crystal, space group, system, method, remark, result
amorphous Al2O3 with 7.2×10¹⁴ OH/cm², -, "reaction O-H* + AlMe3 → O-AlMe2* + CH4 (AlMe3 = trimethylaluminium) at a full inhibitor layer of bis(dimethylamino)dimethylsilane (bound by SiMe2(NMe2)2 + H* → SiC4H12N* + C2H7N; 1.8 per nm²), 1.11 nm² cell, gas at 10 Pa", transition-state theory on r2SCAN+rVV10, not checked against measurements; one patch of a glass that a learned potential made; the slab has a lower form; with estimated vibrations, "Ea(from adsorbed state, 250 °C) in the Arrhenius rate law 1.09 eV; log10 A (s⁻¹), reaction from the adsorbed state, 250 °C 13.1; log10 of the first-order rate constant for reaction of the adsorbed species, in s⁻¹, at 250 °C 2.6; log10(k_−1/s⁻¹) for the reverse step at 250 °C -7.8; Ea for desorption of the gaseous product (Arrhenius, 250 °C) 0.11 eV; log10 of the prefactor of desorption of the gaseous product in s⁻¹ at 250 °C 13.1"
In-site Al near the a-HfO2/a-In3GaZn2O8 interface, -, 6.9 Å into the amorphous In3GaZn2O8 from interface 1, TASK, one site in one model; shallow levels aren't counted; includes a wider rearrangement of the stack, equilibrium charge state over the entire bandgap of amorphous In3GaZn2O8 0.00 e
"P42/nmc tetragonal Hf0.5Zr0.5O2, Ca on 3.12% of cation sites, compensating O vacancies on 1.56% of O sites", -, "clamped to the polar phase's (111) plane at +2% biaxial strain, in its own lowest orientation, one quasi-random Zr16Hf15CaO63 cell", HSE06 on r2SCAN+rVV10 geometries, "not checked against measurements; the tetragonal cell is distorted, and is tetragonal only on average", theoretical Eg (counting any defect levels) 5.58 eV
gas-phase reaction Co(tfac)2 → Co(tfac) + tfac, -, tfac: trifluoroacetylacetonato, a collision-limit estimate on ωB97M-V//PBE0-D3(BJ), not checked against measurements, common logarithm of an upper bound on the high-pressure-limit rate constant in s⁻¹ at 200 °C -28.4; common logarithm of an upper bound on the high-pressure-limit rate constant in s⁻¹ at 300 °C -19.8; common logarithm of an upper bound on the high-pressure-limit rate constant in s⁻¹ at 400 °C -13.8
alpha-quartz SiO2, P3221, Ir on Si's site, DD-RSH-CAM, -, "zero-phonon line (ZPL) for hole capture at q = -1 6.04 eV; structural relaxation energy after a defect of charge -1 captures a hole 1.05 eV; avg. phonon energy (h⁺ capture at q = -1) 115 meV; S (Huang–Rhys, lower bound) for h⁺ capture at q = -1 9.1; crossing-point barrier for nonradiative multiphonon hole capture by the center in charge state -1 5.94 eV; PL peak position for radiative hole capture by the -1 charge state 4.99 eV"
the reaction CH2C* → CHC* + H* on Ir(111) precovered with 7.8 O per nm², -, 1.03 nm² cell, harmonic transition-state theory on optB88-vdW//rev-vdW-DF2, the same calculation in rev-vdW-DF2 missed its lab check on clean surfaces' barriers, log10 of the forward rate constant in s⁻¹ at 200 °C -5.9; log10 of the forward rate constant in s⁻¹ at 300 °C -2.4; log10 of the forward rate constant in s⁻¹ at 400 °C 0.0; log10 of the reverse reaction rate per site in s⁻¹ at unit coverages and 300 °C 7.7
CH-covered Al/Sc-terminated Al3Sc(111), -, 1.16 nm² cell, r2SCAN+rVV10//rev-vdW-DF2, "not checked against measurements; the surface itself rearranges; may be far too high, as forms that rebuild the surface were set aside", "mean formation energy per adsorbate at 9.5 per nm², against CH4(g) and H2(g) 1.28 eV"
Si(001)-2×1 with adsorbed H on all spectator sites, -, "gain peak (mostly the O-H stretch of OH bonded to Ge) in the infrared difference spectrum (after less before, reacting groups only, field normal to the surface, 20 cm-1 line width) of the step H2O(g) → OH* + H* (at the two atoms of one dimer (bare Ge and bare Ge)), 2.4 nm² cell", r2SCAN+rVV10, "not checked against measurements; this method's intensities are noisy on Si and Ge, and weak ones by twofold or more; the product may have lower forms", "IR intensity increase ΔI per cell, as one line of the same peak height 14 km/mol"
dissociation of adsorbed SiClCH3 into adsorbed CH3 and SiCl on Si-terminated C49 TiSi2(021) (lattice parameters a < c < b), -, -, harmonic transition-state theory on rev-vdW-DF2, this method missed its lab check on barriers, log10 of the forward rate constant in s⁻¹ at 200 °C 0.4; log10 of the forward rate constant in s⁻¹ at 300 °C 2.5; log10 of the forward rate constant in s⁻¹ at 400 °C 3.9; log10 of the reverse reaction rate per site in s⁻¹ at unit coverages and 300 °C -1.4
α-In2Se3 bilayer whose upper layer (4-fold side down) shifts laterally from BcCaB to CaAbC over an AcBbA lower layer (4-fold side up), -, "at -1% biaxial strain, sites lettered from the bottom, anions in capitals", DFT-LDA, "not checked against measurements; a layer's own planes slip at some shifts, so it may keep its form only by symmetry", shear domain wall energy γDW from the Frenkel-Kontorova model 0.664 eV/nm; line energy of a tensile domain wall in the Frenkel-Kontorova model 1.239 eV/nm; tensile domain-wall width w from the Frenkel-Kontorova (FK) model 6.46 nm
"amorphous multicomponent oxide with In, Ga and Zn cations in a mole ratio of 4:2:3", -, "O atom (bonded to 1 In, 1 Ga and 2 Zn; 3.44 Å from the defect) at interstitial H (charge -1; as a hydroxyl; nearest metals Zn at 2.4 Å, Ga at 2.5 Å, Zn at 3.0 Å, In at 3.2 Å and Ga at 3.3 Å)", LAK on r2SCAN geometries, "such values missed their lab check; a learned potential made the glass; it may ionize in a larger cell; metals trap two of the electrons, and in HSE06 such forms are almost never as stable as charge +1; includes a lasting rearrangement of the glass", nuclear quadrupole coupling constant C_Q of ¹⁷O 2.72 MHz
clean (111) facet of Cu, -, "reaction [C5H4N]* + Ru(tmm)(CO)3 → [C5H4N]Ru(tmm)(CO)2* + CO (Ru(tmm)(CO)3 = tricarbonyl(trimethylenemethane)ruthenium) at a full inhibitor layer of pyridine (bound by pyridine → C5H4N* + ½ H2; 4.7 per nm²), less one molecule per cell,, 1.48 nm² cell, gas at 10 Pa", transition-state theory on rev-vdW-DF2//r2SCAN+rVV10, "not checked against measurements; from a constrained structure, not a true saddle; the final products' energy is unknown; with estimated vibrations", "log10(r_net / s⁻¹) per site at 150 °C, competing reactions neglected -33.4; log10(r_net / s⁻¹) per site at 250 °C, competing reactions neglected -27.1; log10(r_net / s⁻¹) per site at 350 °C, competing reactions neglected -22.8"
single Mo adatom on one layer of pseudomorphic Au on W(110), -, -, transition-state theory on r2SCAN+rVV10, not checked against measurements; the added element's arrangement is assumed, adatom hop rate per path along the easy diffusion direction at 25 °C 1.1e+07 s⁻¹; adatom hop rate per path along the easy diffusion direction at 100 °C 1.2e+08 s⁻¹; adatom hop rate per path along the easy diffusion direction at 250 °C 2e+09 s⁻¹; adatom hop rate per path along the easy diffusion direction at 400 °C 9.4e+09 s⁻¹
reaction Mo(N(CH3)2)* + H* → Mo* + HN(CH3)2* on Mo(111), -, -, harmonic transition-state theory on optB88-vdW//rev-vdW-DF2, the same calculation in rev-vdW-DF2 missed its lab check on barriers; a lower minimum lies just before the saddle, "log10 of the forward rate coefficient in s⁻¹ per surface site at 200 °C, for unit coverages of the reactants -3.3; log10 of the forward rate coefficient in s⁻¹ per surface site at 300 °C, for unit coverages of the reactants -0.3; log10 of the forward rate coefficient in s⁻¹ per surface site at 400 °C, for unit coverages of the reactants 1.8"
gas-phase reaction e + TaHCl4 → TaHCl3 + Cl⁺ + 2e, -, -, r2SCAN-D4//ωB97X-D3(BJ), not checked against measurements, minimum energy thermochemically required for the reaction at 0 K 17.15 eV
reactant complex of the gas-phase oxidative addition Ru(PhEt) + HCl → RuH(PhEt)Cl, -, triplet; PhEt: ethylbenzene, ωB97X-D3(BJ), -, Hirshfeld partial charge summed over the first reactant's atoms -0.15 e; fragment spin population of reactant 1 1.92
"slab model of the monoclinic ZrO2 (110) surface (P21/c, free-standing, 4 cation layers)", -, bare, HSE06 on r2SCAN+rVV10 geometries, this method missed its lab check; the k-mesh can miss a band edge, IE from the bulk valence band edge (two-face mean) 6.82 eV
SiCl3I(a) → SiCl3(a) + I(a) on the Si-terminated (10-12) face of NbSi2, -, -, rev-vdW-DF2, this method missed its lab check, activation energy from the adsorbed reactant 0.21 eV; transition-state energy relative to the gas-phase reactant -0.35 eV
"hydroxylated monoclinic HfO2(-111), with 2.3 terminal OH and 2.3 bridging OH per nm²", -, "O atom (bonded to C, and to Hf of the surface) of intact adsorbed acetone, coverage 0.76 per nm²", PBEsol ΔSCF on r2SCAN+rVV10 geometries, "its lab check passed, but had no case like this; a bond of the surface opens", O 1s XPS binding energy referred to the vacuum level of the surface before adsorption and calibrated to a single measured peak 536.11 eV; O 1s chemical shift referenced to the substrate's own O 1s line 0.76 eV
the gas-phase reaction WI3 → WI2 + I, -, -, PBE0-D3(BJ), -, "enthalpy of bond dissociation at 298 K 293.1 kJ/mol; entropy of reaction, ΔS_rxn (T = 298 K, P = 1 bar) 139 J/(mol K)"
elementary step Al(C2H5)3Cl* → Al(C2H5)2Cl* + C2H5* on NiAl(110) with mixed Al/Ni termination, -, -, optB88-vdW//rev-vdW-DF2, the same calculation in rev-vdW-DF2 missed its lab check, activation energy from the adsorbed reactant 0.49 eV
single Si-on-Co antisite defect 0.1 Å under the CoSi(100) surface with Co/Si termination, -, -, RPBE on rescaled rev-vdW-DF2 geometries, "the same calculation in rev-vdW-DF2 missed its lab check on pure metals; run without spin, though it may be magnetic", energy of the impurity at this site relative to the same kind of site 4.3 Å deep (negative means more stable here) -1.90 eV
amorphous In-Ga-Zn oxide (In:Ga:Zn = 1:2:1), -, "O atom (bonded to 2 In and 1 Ga; 2.94 Å from the defect) at interstitial H (charge +1; as a hydroxyl; nearest metals In at 2.5 Å, Ga at 2.5 Å, In at 2.6 Å, Ga at 3.0 Å and Ga at 3.0 Å)", r2SCAN meta-GGA, "not checked against measurements; a learned potential made the glass; includes a lasting rearrangement of the glass; without the cell's charged background, about 0.2 eV higher per unit of positive charge; with the core hole its sign may differ", "O 1s binding energy shift in the initial-state approximation, relative to the O mean in the pristine film -0.39 eV; initial-state chemical shift of the O 1s XPS binding energy from the same atom's defect-free value -0.07 eV"
"Mg-doped layered hexagonal ZnO (33.3% of cation sites, layers held flat)", -, "clamped to the wurtzite phase's (0001) plane at +1% biaxial strain, one quasi-random Zn32Mg16O48 cell", r2SCAN meta-GGA, not checked against measurements, a lattice parameter 3.279 angstrom; c-axis lattice parameter 4.640 angstrom
a Ge dangling bond (backed by two O and one Ge) near the interface of GeO2 on Ge(001) (model 2), -, "1.1 Å into the amorphous GeO2 from interface 1, total charge 0, reaction: Ge• + HF → Ge-F + H", r2SCAN+rVV10, "one path at one site in one model; a route with other bond changes is lower; an end point may not be fully relaxed; more than one step, with one saddle converged; not checked against measurements", energy of the transition state with respect to the neutral dangling bond plus free HF 1.24 eV
Ru(0001)-(2×2) with 0.25 ML of O in hcp sites, -, "Si atom (in Cl4Si2; bonded to 2 Cl and Si, and to 2 Ru of the surface) of reacted Si2Cl6 (split into Cl4Si2 (on O and Ru) and 2 × Cl (on Ru)), coverage 0.99 per nm²", r2SCAN ΔSCF on r2SCAN+rVV10 geometries, "its lab check passed, but had no case like this; other products may be lower", silicon 2p3/2 electron binding energy below the Fermi level after calibration against a single experimental peak 100.59 eV
amorphous In-Ga-Zn oxide (In:Ga:Zn = 3:2:1), -, "O atom (bonded to 2 In and 1 Ga; 3.21 Å from the defect) at interstitial H (charge -1; as a hydroxyl; nearest metals Ga at 2.4 Å, In at 2.8 Å, In at 2.9 Å, In at 3.1 Å and Ga at 3.1 Å)", HSE06 on r2SCAN geometries, "such values missed their lab check; a learned potential made the glass; metals trap two of the electrons, and in HSE06 such forms are almost never as stable as charge +1; includes a lasting rearrangement of the glass", nuclear quadrupole coupling constant C_Q of ¹⁷O 5.77 MHz
perovskite SrTiO3 with 1 Y for Ti and 1 interstitial H in 4 formula units, -, "lowest arrangement found, stress-free, space group P1, pseudocubic axes a ≤ b ≤ c, single domain at 0 K and fixed strain", GGA-PBEsol, "the same calculation in r2SCAN+rVV10 missed its lab check; the cell is polar, so this may be a frozen ferroelectric's response; omits the quantum motion that keeps real SrTiO3 non-polar", directionally averaged static relative permittivity εr 53.8; zero-frequency relative permittivity along a 79.8; b-axis static dielectric constant 57.3; static dielectric constant along c 24.2
wurtzite GaN, P63mc, "interstitial O atom, charge -1, spin 1/2, about Cs symmetry, nucleus: O with 3 Ga at 1.80 to 2.11 Å, part of the defect, 2.1 Å from the atom with the most spin", PBEsol on HSE06 geometries, "this charge is never the stable one; the sign means little, as η is near 1", e²qQ/h for ¹⁷O 2.67 MHz
aqueous cleavage of the Si-O bond of Si(OH)2-O in the ring Si(OH)2O(Si(OH)2O)3 (a cluster model of SiO2) by water, -, "3 further explicit waters, in pure water, associative path", ωB97M-V/SMD//B3LYP-D4, this method missed its lab check, free energy of the product complex with respect to the isolated reactants at 25 °C 7.2 kJ/mol
the gas-phase reaction Si(OMe)4 + H2S → Si(OMe)3(SH) + MeOH, -, -, transition-state theory on CCSD(T)//PBE0-D3(BJ), not checked against measurements; the barrier from the reactants' complex may be much higher, "log10(k_obs/s⁻¹) under pseudo-first-order conditions, 100 Pa co-reactant, 200 °C -13.1; log10(k_obs/s⁻¹) under pseudo-first-order conditions, 100 Pa co-reactant, 300 °C -10.4; log10(k_obs/s⁻¹) under pseudo-first-order conditions, 100 Pa co-reactant, 400 °C -8.5"
the aqueous equilibrium [Ni(H2O)6]²⁺ + C4H5NO4²⁻ ⇌ [Ni(C4H5NO4)(H2O)3] + 3 H2O, -, "ligand, in any protonation state: iminodiacetate", ωB97M-V/C-PCM//B3LYP-D4 with no outer waters, the same calculation in ωB97M-V/SMD missed its lab check, decadic logarithm of the complexation constant at 25 °C 30.3